Computed values

crystal & space group & system & functional & remark & result \\
\hline
Pb3Se4 & Pbam & - & DFT-r2SCAN & doubtful: it includes the strain energy of another functional's geometry & enthalpy of formation -0.42 eV/atom \\
monoclinic C16H12O2 & P2_1 & - & HSE06+D3 & - & computed minimum direct band gap 3.725 eV; harmonic mean of the directional hole effective masses 3.955 m₀ \\
monoclinic Co3 Cu2 Ru2 & C2/m & - & PBEsol+DMFT & - & largest paramagnetic-state d-shell local moment at long times 0.604 Bohr magnetons; largest unscreened (instantaneous) d-shell local moment 1.576 Bohr magnetons; quasiparticle mass enhancement factor m*/m_b 1.776 \\
ZrTi4Ir & C2/m & +2.25% biaxial strain in the (001) plane & CHGNet 0.3.0 (machine-learned potential) & - & volume per atom 17.5 Å3/atom \\
cubic Be4 Fe1 Ge1 & F-43m & - & DFT-r2SCAN & - & bulk elastic modulus 159 GPa \\
As1 Cr1 S4 & - & nanosheet, fixed CrPS4 cell & DFT-HSE06 & - & max. atomic spin moment m_s 2.992 Bohr magnetons \\
tetragonal Ge1 Pd1 Si1 & P4/nmm & - & DFT-PBEsol & - & computed band gap 0.00 eV \\
La5ZnPb3 & P63/mcm & +1.6% biaxial strain in the (0001) plane & DFT-r2SCAN & - & volume per atom 33.0 Å3/atom \\
cubic Ge1 O8 Zn6 & Fm-3m & at 6 GPa & DFT-PBEsol & - & volume per atom 12.8 Å3/atom \\
cubic Fe1 Nb6 Rh1 & Pm-3 & - & PET-OMat-S (machine-learned potential) & without LO-TO splitting & top zone-centre optical mode 294 cm⁻¹ \\
monoclinic Al2 Ga2 N1 P3 & Cm & - & GFN1-xTB (tight binding) & without LO-TO splitting & top zone-centre optical mode 404 cm⁻¹ \\
hexagonal Bi1 Co1 Sb1 Y6 & P-6 & +1% isotropic strain within the (10-10) plane & DFT-PBEsol & - & volume per atom 26.4 Å3/atom \\
tetragonal Ge1 Mo1 Si3 W1 & P4mm & +2.25% isotropic strain within the (001) plane & DFT-r2SCAN & - & (001) out-of-plane strain -0.752 % \\
orthorhombic Na3 O4 Pu1 & Fmmm & - & AM05+U & - & max. atomic spin moment m_s 3.617 Bohr magnetons \\
monoclinic K2 Pt4 S5 Se1 & Cm & fixed Rb2Pt4SeS5 cell & GW (G₀W₀@HSE06) & - & computed minimum direct band gap 2.551 eV \\
orthorhombic La2 Li1 Ni1 Sn4 & Amm2 & - & PBEsol+DMFT & - & largest paramagnetic-state d-shell local moment at long times 0.054 Bohr magnetons; largest unscreened (instantaneous) d-shell local moment 0.946 Bohr magnetons; quasiparticle mass enhancement factor m*/m_b 1.086 \\